A C atom (bonded to 4 Si at 1.78 to 1.87 Å; 2.7 Å from the defect's centre; 1.6 Å into the 4H-SiC from the interface at the Si face (0001) of 4H-SiC) at interstitial H (charge +1; 1.1 Å into the amorphous SiO2 from the interface at the Si face (0001) of 4H-SiC) in a stack of nitrided SiO2 on the polar faces of 4H-SiC was studied in PBEsol ΔSCF on HSE06 geometries (remark: atoms' shifts narrowly missed their lab check; one small model of the interface), where its core-level C 1s binding-energy shift (relative to the mean line inside the 4H-SiC without the defect) equals 0.24 eV, its initial-state part of the C 1s shift (relative to the mean line inside the 4H-SiC without the defect) equals 0.18 eV and its final-state (screening) part of the C 1s shift (relative to the mean line inside the 4H-SiC without the defect) equals 0.06 eV. Within DD-RSH-CAM, Gd on Al's site in zinc-blende AlP [F-43m] (remark: a charge may not be stable; 4f levels left out) is found to have a transition level above valence band (+1/0) of 0.39 eV and a transition level below conduction band (+1/0) of 2.10 eV. Within r2SCAN on HSE06 geometries, oxygen-site fluorine adjacent to oxygen-site nitrogen in hafnium dioxide [Pca2$_1$] (charge -1, spin 1/2, on the O site with 3 Hf at a mean 2.10 Å and the O site with 4 Hf at a mean 2.18 Å, about C1 symmetry, nucleus: Hf with 7 O at 2.06 to 2.20 Å, 3.3 Å from the atom with the most spin) (remark: hardly checked against measurements for such a metal; this charge is never the stable one; the electron may be partly the host's own; the orbital term is left out, and may be large; the isotropic part lacks core polarization) is found to have an isotropic ¹⁷⁷Hf hyperfine coupling a of -15.8 MHz and an axial ¹⁷⁷Hf hyperfine coupling b (A∥ = a + 2b) of 1.92 MHz. C on O's site next to N on O's site in monoclinic ZrO2 [P21/c] (charge 0, spin 1/2, on the O site with 4 Zr at a mean 2.21 Å and the O site with 3 Zr at a mean 2.09 Å, about C1 symmetry, nucleus: N with 1 C at 1.41 Å and 3 Zr at 2.11 to 2.56 Å, part of the defect and with the most spin) was studied in r2SCAN on HSE06 geometries (remark: this charge is never the stable one; in a test radical the isotropic part was over 25% off the all-electron value), where its isotropic ¹⁴N hyperfine coupling a equals 23.3 MHz and its axial ¹⁴N hyperfine coupling b (A∥ = a + 2b) equals 17.2 MHz. Within r2SCAN+rVV10, the band of the symmetric Ru-F stretch of F bonded to three Ru (2 modes per cell) at the reacting site before the step WF4* → WF3* + F* (earlier: WF6 dissociates at its bond to F, then the fragment gives F to the face) on bare ruthenium (0001) substrate (supercell cross-section 1.0 nm²) (remark: such values missed their lab check in r2SCAN+rVV10) is found to have a harmonic wavenumber (intensity-weighted mean) of 380 cm-1. An In atom (bonded to 6 O at 2.11 to 2.29 Å) in amorphous In-Ga-Zn-O (In:Ga:Zn = 2:3:1) (pristine, quenched model 3) was studied in DFT (r2SCAN) (remark: such values missed their lab check, which had only other elements; a learned potential made the glass), where its quadrupole coupling C_Q of ¹¹⁵In equals -156 MHz and its field-gradient asymmetry η equals 0.73. Within hybrid DFT (HSE06), interstitial C near the interface of Al2O3 on 4H-SiC(0001) (1.0 Å into the amorphous Al2O3 from interface 1, the Si face, (0001), of 4H-SiC against Al2O3, bonded to 1 O + 1 Si at charge +2, bonded to 1 Al + 1 H + 1 O + 1 Si at charge -2) (remark: one site in one model; includes a wider rearrangement of the stack; this method missed its lab check) is found to have an effective correlation energy U (charge +1) of 0.48 eV. Within RPBE-D3//r2SCAN+rVV10, H$_2$O$_2$ on hydroxylated bixbyite In$_2$O$_3$(111) with 3.4 bridging OH per nm² (molecular adsorption, coverage 0.56 nm⁻²) (remark: not checked against measurements) is found to have an adsorption energy (negative if bound) of -1.12 eV. the aqueous cleavage of the Si-C bond of Si(OH)-CH2 at a corner of the cage Si4(CH2)6, whose other corners bear H (a cluster model of SiC) by water (3 additional explicit waters, pure water, dissociative mechanism) was studied in ωB97M-V/SMD//B3LYP-D4 (remark: this method missed its lab check), where its Gibbs energy barrier at 25 °C (largest rise from the reactants or any minimum reached first) equals 208.5 kJ/mol and its log10 of the Eyring rate per bond in s⁻¹ (25 °C, in pure water) equals -23.7. Within optB86b-vdW on r2SCAN geometries, zinc diffusion via vacancies in titanium disilicide [Cmcm] (on the Si site, paired with a V_Si, axes a < c < b, rich limits from the pure elements or spontaneous vacancy formation, competing phases ignored) (remark: the same calculation in r2SCAN missed its lab check; diffusion in real samples may be far faster) is found to have an activation energy of diffusion with equilibrium vacancies (Ti-rich) of 0.82 eV and an activation energy of diffusion with equilibrium vacancies (Si-rich) of 1.67 eV. Within DFT (r2SCAN), an O atom (bonded to 1 In and 2 Ga; 2.47 Å from the defect) at an O vacancy (charge +2; the missing O was bonded to 1 In and 3 Ga; nearest metals Ga at 2.2 Å, Ga at 2.3 Å, Ga at 2.3 Å, In at 2.7 Å and Ga at 3.0 Å) in amorphous In-Ga-O with In:Ga = 1:1 (remark: not checked against measurements; a learned potential made the glass; without the cell's charged background, about 0.2 eV higher per unit of positive charge; with the core hole its sign may differ) is found to have an initial-state O 1s binding-energy shift (relative to its element's mean in the defect-free film) of 0.03 eV and an initial-state O 1s binding-energy shift (relative to the same atom without the defect) of 0.51 eV. the H$_2$O* + O* → 2 OH* step on the (211) surface of Ir, precovered with 9.1 O per nm² (cell cross-section 1.09 nm^2) was studied in RPBE//rev-vdW-DF2 (remark: the layer has a lower arrangement that the search missed; the layer rearranges into a higher form than its reference, and a lower one may exist; the search may have missed a lower arrangement of the layer), where its energy of the transition state less that on the clean surface, both relative to the gas equals 1.81 eV. Within HSE06 on r2SCAN geometries, a Ga atom (bonded to 4 O; 2.39 Å from the defect) at interstitial H (charge +1; as a hydroxyl; nearest metals Ga at 2.4 Å, Zn at 2.5 Å, Ga at 2.8 Å, Zn at 2.9 Å and Ga at 3.1 Å) in amorphous In-Ga-Zn-O (In:Ga:Zn = 3:2:1) (remark: such values missed their lab check; a learned potential made the glass) is found to have a quadrupole coupling C_Q of ⁷¹Ga of -16.4 MHz. Within DFT (r2SCAN), an O atom (bonded to 1 Ga and 3 Zn; 2.59 Å from the defect) at an O vacancy holding one H (charge -1; as H on metal; the missing O was bonded to 4 Zn; nearest metals Zn at 1.6 Å, Zn at 1.7 Å, Zn at 1.7 Å, Zn at 2.2 Å and Zn at 3.5 Å) in amorphous Ga-Zn-O with Ga:Zn = 1:5 (remark: not checked against measurements; a learned potential made the glass; metals trap two of the electrons, and in HSE06 such forms are almost never as stable as charge +1; without the cell's charged background, about 0.2 eV higher per unit of positive charge; with the core hole its sign may differ) is found to have an initial-state O 1s binding-energy shift (relative to its element's mean in the defect-free film) of 0.42 eV and an initial-state O 1s binding-energy shift (relative to the same atom without the defect) of 0.26 eV. Within DFT (r2SCAN), a free-standing 3.03 nm thick (111) film of OsAl [Pm-3m] (35 atomic layers, both faces Al-terminated, 300 K, current along [10-1], by projection on atomic spheres) is found to have a share of the ballistic conductance (layer 31 from the top, Al) of 0.1 %, a share of the ballistic conductance (layer 32 from the top, Os) of 5.4 %, a share of the ballistic conductance (layer 33 from the top, Al) of 0.2 %, a share of the ballistic conductance (layer 34 from the top, Os) of 6.5 % and a share of the ballistic conductance (layer 35 from the top, Al) of 0.7 %. Within DFT (r2SCAN), F on O's site in amorphous InGaZnO4 (mean over sites) (remark: a learned potential made the glass; not checked against measurements; some of the neutral vacancies are shallow in r2SCAN, and may ionise in a larger cell) is found to have a Fermi level, counted upwards from the conduction band minimum, at which the ion takes two electrons and parts into a neutral O vacancy and a distant ion (charge +1) of 0.77 eV. Within RPBE + transition-state theory with a kT/h prefactor, an As dangling bond (backed by one Al, one Ga and one In) near the interface of Al2O3 on As-terminated In0.5Ga0.5As(001) (1.1 Å into the In0.5Ga0.5As from interface 1, the upper As-terminated (001) face of In0.5Ga0.5As against Al2O3, total charge 0, reaction: among the atoms of As-H + HF, a step that breaks As-H, Al-O and F-H and forms As-As, O-Al, O-Al, Al-O, Al-O and H-H) (remark: one path at one site in one model; a more direct path may be much lower; an end point may not be fully relaxed; may include a change elsewhere in the stack; no saddle lies above both ends; not checked against measurements) is found to have a log10 of the zero-point-corrected reverse rate per second (at 125 °C) of -6.8 and a log10 of the zero-point-corrected reverse rate per second (at 400 °C) of 1.5. Within HSE06 on r2SCAN geometries, an O atom (bonded to 2 Ga and 1 Zn at 1.84 to 2.10 Å) (the lower in coupling of 2 such) in amorphous Ga-Zn-O with Ga:Zn = 2:1 (pristine, quenched model 6) (remark: such values missed their lab check; a learned potential made the glass) is found to have a quadrupole coupling C_Q of ¹⁷O of 4.12 MHz. the gas-phase reaction Rh(Me-amd)(CO) + GeH$_4$ → RhH(Me-amd)(GeH$_3$)(CO) (Me-amd: N,N'-dimethylacetamidinate) was studied in ωB97X-D3(BJ), where its reaction entropy at 298 K and 1 bar equals -151.5 J/(mol K) and its zero-point contribution to the reaction enthalpy equals 7.3 kJ/mol. Within CCSD(T)//ωB97X-D3(BJ), the gas-phase dissociative ionization e⁻ + PhNMe2 → Ph⁺ + NMe2 + 2 e⁻ (parent molecule: N,N-dimethylaniline) is found to have a thermochemical threshold energy at 0 K of 12.24 eV. Within DFT-PBEsol, the band of the rock of NH2 bonded to two Si (one mode per cell) at the reacting site before the step N-MoF5* + NH3 → N-MoF4(NH2)* + HF (earlier: MoF6 binds at N-H and loses F as HF; one surface proton had also moved) on β-Si3N4(0001) with 6.0 NH2 and 6.0 NH per nm² (1.5 nm² cell) (remark: not checked against measurements; rough, from few k-points) is found to have an infrared intensity (per cell, summed over both in-plane directions) of 34 km/mol. Within PBEsol ΔSCF on r2SCAN+rVV10 geometries, a C atom (in C2H6N; bonded to 3 H and N; one of 2 alike) of the adsorbed product of the step SiMe3(NMe2) → SiMe3* + NMe2* on bare Rh(111) (coverage 1.01 per nm²) (remark: its lab check passed, but had no case like this; the product may have lower forms) is found to have a core-level C 1s binding energy (from the Fermi level, calibrated to one measured line) of 284.97 eV. Zn_Si close to the interface of the a-SiO$_2$/a-InGaZnO$_4$ heterostructure, model no. 2 (1.6 Å from interface 2 in a-SiO$_2$, coordinated by 4 O) was studied in hybrid DFT (HSE06) (remark: one site in one model), where its net spin moment (charge state -2) equals 0.00 μB, its length of the Zn atom's shortest bond, to O (charge state -2) equals 1.837 Å and its intrinsic atomic orbital (IAO) charge of the Zn atom (charge state -2) equals 1.54 e. Within r2SCAN+rVV10, the reaction Si-O + HBr → Si-Br + H-O of one molecule with one Si-O bond in amorphous La2Si2O7 (at one 1.66 Å bond picked for a low transition state, with the attacked Si bonded to 4 O, and the leaving O to 2 Si at an angle of 123° to the bond) (remark: a learned potential made the glass; the molecule is no longer intact at the start) is found to have a calculated gap of the cell at Γ (with the molecule beside it, before it reacts) of 4.63 eV.